Calculated properties

TASK on r2SCAN geometries run on 3C polytype of SiC (F-43m) with antimony substituting for 3.12% of the carbon at a dopant density of 1.5×10²¹ cm⁻³, regularly spaced neutral dopants, constrained to the pristine r2SCAN cell, no SO coupling (remark: the same calculation in HSE06 missed its lab check) finished: m*_e,opt of the undoped host in the RBA at matched carrier density = 0.348 m₀, ħω_p (unscreened, undoped host in the RBA, equal electron density) = 2.45 eV
TASK on r2SCAN+rVV10 geometries run on tantalum-doped 2H-MoS₂ (P63/mmc) at a doping concentration of 2.3×10²¹ cm⁻³ (12.5% of Mo sites), non-SOC calculation, bulk layered phase, ordered array of charge-neutral dopants, undoped lattice constants from r2SCAN+rVV10 (remark: the same calculation in HSE06 missed its lab check) finished: Drude effective mass of the pure host with as many valence-band holes on a homogeneous negative background = 0.946 m₀, unscreened plasmon energy of the undoped host at matched hole density in a homogeneous neutralizing background = 1.83 eV
r2SCAN run on P-4m2 Si₃Ge with 2.5×10²⁰ Sb atoms/cm³ occupying 2.08% of the Ge positions, ordered alloy, periodic dopants in charge state q = 0, undoped lattice parameters from r2SCAN, w/o SOC (remark: the same calculation in HSE06 missed its lab check; the sampled k-points may miss some valleys) finished: electron optical effective mass (undoped host, same electron concentration, jellium background) = 0.436 m₀, unscreened ħω_p (undoped host, same electron count, jellium background) = 0.892 eV
LAK on r2SCAN+rVV10 geometries run on nitrogen-doped 2H-WS₂ (P63/mmc) at a doping level of 7.7×10²⁰ atoms/cm³ (2.08% S-site substitution), non-SOC calculation, bulk layered phase, ordered array of charge-neutral dopants, undoped lattice constants from r2SCAN+rVV10 (remark: the same calculation in HSE06 missed its lab check) finished: optical effective mass of the undoped host at the same hole concentration in the rigid-band approximation = 0.776 m₀, unscreened plasma frequency ħω_p (rigid-band model of the undoped host, same hole density) = 1.17 eV
LAK on r2SCAN geometries run on bulk SiGe (F-43m) in which 1.56% of the silicon sites are occupied by aluminum (impurity density 3.7×10²⁰ cm⁻³), ordered alloy, periodic dopants in charge state q = 0, undoped lattice parameters from r2SCAN, w/o SOC (remark: the same calculation in HSE06 missed its lab check) finished: optical effective mass of the undoped host at the same hole concentration in the rigid-band approximation = 0.314 m₀, unscreened plasma frequency ħω_p (rigid-band model of the undoped host, same hole density) = 1.27 eV
LAK on r2SCAN geometries run on SiGe (F-43m) with 6.25% of the Si atoms replaced by Tl (1.5×10²¹ cm⁻³), ordered alloy, periodic dopants in charge state q = 0, undoped lattice parameters from r2SCAN, w/o SOC (remark: the same calculation in HSE06 missed its lab check) finished: optical effective mass of the undoped host at the same hole concentration in the rigid-band approximation = 0.363 m₀, unscreened plasma frequency ħω_p (rigid-band model of the undoped host, same hole density) = 2.36 eV
r2SCAN run on As-doped Si (Fd-3m, 3.12 at.% substitutional As, 1.5×10²¹ cm⁻³), regularly spaced neutral dopants, constrained to the pristine r2SCAN cell, no SO coupling (remark: the same calculation in HSE06 missed its lab check) finished: m*_e,opt of the undoped host in the RBA at matched carrier density = 0.369 m₀, ħω_p (unscreened, undoped host in the RBA, equal electron density) = 2.41 eV
r2SCAN run on SiGe (F-43m) with 6.25% of the Si atoms replaced by P (1.5×10²¹ cm⁻³), ordered alloy, periodic dopants in charge state q = 0, undoped lattice parameters from r2SCAN, w/o SOC (remark: the same calculation in HSE06 missed its lab check) finished: m*_e,opt of the undoped host in the RBA at matched carrier density = 0.393 m₀, ħω_p (unscreened, undoped host in the RBA, equal electron density) = 2.27 eV
TASK on r2SCAN+rVV10 geometries run on tantalum-doped 2H-MoSe₂ (P63/mmc) at a doping level of 5.0×10²⁰ atoms/cm³ (3.12% Mo-site substitution), non-SOC calculation, bulk layered phase, ordered array of charge-neutral dopants, undoped lattice constants from r2SCAN+rVV10 (remark: the same calculation in HSE06 missed its lab check; the sampled k-points may miss some valleys) finished: Drude effective mass of the pure host with as many valence-band holes on a homogeneous negative background = 0.950 m₀, unscreened plasmon energy of the undoped host at matched hole density in a homogeneous neutralizing background = 0.856 eV
HSE06 on r2SCAN geometries run on c-Si (Fd-3m) at a substitutional Ga doping level of 9.2×10²⁰ cm⁻³ (atomic fraction 1.85%), regularly spaced neutral dopants, constrained to the pristine r2SCAN cell, no SO coupling (remark: this method missed its lab check) finished: optical effective mass of the undoped host at the same hole concentration in the rigid-band approximation = 0.376 m₀, unscreened plasma frequency ħω_p (rigid-band model of the undoped host, same hole density) = 1.84 eV
LAK on r2SCAN+rVV10 geometries run on 2H-MoTe2 (P63/mmc) with Ta on 3.12% of the Mo sites (4.1×10²⁰ cm⁻³), bulk layered crystal, periodic array of neutral dopants, at the undoped r2SCAN+rVV10 lattice, no spin-orbit coupling (remark: the same calculation in HSE06 missed its lab check) finished: optical effective mass of the undoped host at the same hole concentration in the rigid-band approximation = 1.14 m₀, unscreened plasma frequency ħω_p (rigid-band model of the undoped host, same hole density) = 0.700 eV
TASK on r2SCAN geometries run on P-4m2 Si₃Ge with 7.5×10²⁰ Te atoms/cm³ occupying 6.25% of the Ge positions, ordered alloy, periodic dopants in charge state q = 0, undoped lattice parameters from r2SCAN, w/o SOC (remark: the same calculation in HSE06 missed its lab check) finished: m*_e,opt of the undoped host in the RBA at matched carrier density = 0.453 m₀, ħω_p (unscreened, undoped host in the RBA, equal electron density) = 2.14 eV
r2SCAN on r2SCAN+rVV10 geometries run on 2H-phase MoS₂ (P63/mmc) with 2% V-for-Mo substitution (dopant concentration 3.7×10²⁰ cm⁻³), non-SOC calculation, bulk layered phase, ordered array of charge-neutral dopants, undoped lattice constants from r2SCAN+rVV10 (remark: the same calculation in HSE06 missed its lab check) finished: optical effective mass of the undoped host at the same hole concentration in the rigid-band approximation = 0.785 m₀, unscreened plasma frequency ħω_p (rigid-band model of the undoped host, same hole density) = 0.805 eV
r2SCAN run on 4H-SiC (P63mc) with a substitutional P concentration of 1.0×10²¹/cm³ (2.08% of Si lattice sites), neutral dopants periodically arranged on quasi-cubic sites (4 C neighbors, symmetry 3m), undoped lattice constants from r2SCAN, SOC omitted (remark: the same calculation in HSE06 missed its lab check; another form is close in energy, and other methods may prefer it) finished: m*_e,opt of the undoped host in the RBA at matched carrier density = 0.430 m₀, ħω_p (unscreened, undoped host in the RBA, equal electron density) = 1.80 eV
LAK on r2SCAN geometries run on 3C polytype of SiC (F-43m) with nitrogen substituting for 3.12% of the carbon at a dopant density of 1.5×10²¹ cm⁻³, regularly spaced neutral dopants, constrained to the pristine r2SCAN cell, no SO coupling (remark: the same calculation in HSE06 missed its lab check) finished: m*_e,opt of the undoped host in the RBA at matched carrier density = 0.379 m₀, ħω_p (unscreened, undoped host in the RBA, equal electron density) = 2.34 eV
HSE06 on r2SCAN+rVV10 geometries run on tantalum-doped 2H-MoSe₂ (P63/mmc) at a doping level of 6.7×10²⁰ atoms/cm³ (4.17% Mo-site substitution), non-SOC calculation, bulk layered phase, ordered array of charge-neutral dopants, undoped lattice constants from r2SCAN+rVV10 (remark: this method missed its lab check) finished: optical effective mass of the undoped host at the same hole concentration in the rigid-band approximation = 0.911 m₀, unscreened plasma frequency ħω_p (rigid-band model of the undoped host, same hole density) = 1.01 eV